First-principles data

Within r²SCAN with HSE06 band edges, Zn_Ga in zinc-blende GaP (atoms exchanged with reservoirs of the pure elements) (remark: not checked against measurements) is found to have an energy of defect formation with the Fermi level at the gap centre of 0.28 eV and a most stable charge state with the Fermi level at midgap of -1 e.

Ti on Al's site in InAl7N8 in Cm (an ordered alloy, on the 4b site with 4 N neighbours at a mean 1.90 Å) was studied in DD-RSH-CAM (remark: less sure for a partly filled d or f shell; a charge may not be stable; this method missed its lab check), where its (0/-) thermodynamic transition level above the valence band edge equals 5.19 eV and its (0/-) thermodynamic transition level below the conduction band edge equals 0.04 eV.

Within transition-state theory on rev-vdW-DF2//r²SCAN+rVV10, H2O adsorbed on a full inhibitor layer of methoxytrimethylsilane (bound by SiMe3(OMe) + H* → SiC3H9* + CH4O; 2.5 per nm²) on amorphous HfO2 with 6.7×10¹⁴ OH/cm² (1.19 nm² slab cell, gas phase at 10 Pa) (remark: r2SCAN+rVV10 missed its lab check on layers' densities and losses; one patch of a glass that a learned potential made) is found to have a log10 of the equilibrium fractional coverage by the intact molecule at 250 °C, ignoring reactions of -4.6.

an adlayer of MoCp on Mo/Si-terminated tetragonal MoSi2(110) (simulation cell of 1.25 nm² in the surface plane) was studied in optB88-vdW//rev-vdW-DF2 (remark: not checked against measurements; the surface itself rearranges), where its mean energy of formation per adsorbate from Mo(s), CH4(g) and H2(g) at 3.2 per nm² equals 4.67 eV.

Within r2SCAN meta-GGA, oxygen vacancy near the a-Al2O3/a-SiO2 interface (z = 0.1 Å into a-SiO2 (z = 0 at interface 2), bonding neighbors: 1 Al, 1 Si, EF = 0 at the a-Al2O3 VBM, O2 molecules as chemical potential reference) (remark: one site in one model; includes a wider rearrangement of the stack; not checked against measurements) is found to have a defect formation energy in charge state +1 of 4.85 eV.

Within r²SCAN+rVV10, the band of the C-C stretch of CH3 bonded to C (mixed with the rock of CH3 bonded to C; N-C stretch of CH3 bonded to N; the higher in wavenumber of 2 such; one mode per cell) at the reacting site after the step Hf(NEtMe)4 → Hf(NEtMe)3* + NEtMe* on bare β-Si3N4(0001) (1.5 nm² cell) (remark: such values missed their lab check in r2SCAN+rVV10; the product may have lower forms) is found to have a harmonic vibrational frequency of 998 cm-1.

the gas-phase reaction LaEtCl2 → LaCl2 + Et was studied in a collision-limit estimate on ωB97M(2)//PBE0-D3(BJ) (remark: not checked against measurements), where its common logarithm of an upper bound on the high-pressure-limit rate constant in s⁻¹ at 200 °C equals -10.7, its common logarithm of an upper bound on the high-pressure-limit rate constant in s⁻¹ at 300 °C equals -5.5 and its common logarithm of an upper bound on the high-pressure-limit rate constant in s⁻¹ at 400 °C equals -1.8.

the reaction MoH2(EtCp)2* → MoH(EtCp)2* + H* on Mo(110) was studied in optB88-vdW//rev-vdW-DF2 (remark: this method puts whole depositions too far uphill), where its ΔrE for separately adsorbed species equals -0.23 eV.

SH adsorbed on hydroxylated α-Al2O3(0001), with 15.3 bridging OH per nm² (coverage 0.73 per nm², intact) was studied in r²SCAN+rVV10, where its E_def(surface) equals 0.06 eV, its molecular deformation energy on adsorption equals 0.00 eV, its interaction energy of the strained adsorbate and surface in the distortion/interaction analysis equals -0.66 eV, its change in nonlocal dispersion energy on adsorption equals -0.14 eV, its zero-point energy change upon adsorption (ΔZPE) equals 0.06 eV and its highest adsorbate harmonic frequency equals 2689 cm-1.

The (0001) I2 intrinsic stacking fault in Os in #194 (stretched by 3% perpendicular to the plane, with the work term for that constant stress included) was studied in r2SCAN meta-GGA (remark: rough), where its expansion normal to the fault plane equals 0.09 angstrom.

Within ωB97M-V//ωB97X-D3(BJ), gaseous BCpCl2 (name: dichloro(cyclopentadienyl)borane) is found to have a C 2p contribution to the hole orbital after ionisation without geometry relaxation of 96 % and an RMS radius of the orbital vacated by vertical ionization of 1.7 angstrom.

Within r²SCAN+rVV10, HNMe2 adsorbed on Si0.5Ge0.5(100)-(2×1), with one H on each dimer atom (coverage 0.82 per nm², intact) (remark: not checked against measurements; one random arrangement of the alloy) is found to have an energy of adsorption, negative when adsorption is favorable of -0.33 eV.